GaN (0001) bearing three Cl atoms for each four Ga atoms of the top layer, one impact of a neutral 35 eV Ar atom, θ_i = 0°, b = 1.42 Å from Cl at +1.8 Å and 0.16 Å from Ga at −0.1 Å relative to the top, T_slab = 0 K / r²SCAN molecular dynamics (remark: not checked against measurements; one trajectory, not a mean) / number of the slab's bonds left broken (between the atoms that remain, after relaxing) 8 / number of new bonds in the slab (between the atoms that remain, after relaxing) 6